First-principles data

compound, system, functional, remark, vertical level above valence band of orthorhombic Hf0.5Zr0.5O2 (charge 0 to -1) [eV], relaxation energy after the vertical transition (charge 0 to -1) [eV], vertical level above valence band of orthorhombic Hf0.5Zr0.5O2 (charge -1 to 0) [eV], relaxation energy after the vertical transition (charge -1 to 0) [eV], mass-weighted displacement ΔQ between the charge states (0/-1) [amu^½ Å]
interstitial H near the interface of orthorhombic Hf0.5Zr0.5O2(100) on amorphous Al2O3, "2.1 Å into the amorphous Al2O3 from interface 2, bonded to 1 O at charge +1, bonded to 1 Al at charge -1", DFT-HSE06, one site in one model; a metastable level; this method missed its lab check; includes rebonding, 4.23, 2.07, 0.53, 1.63, 2.7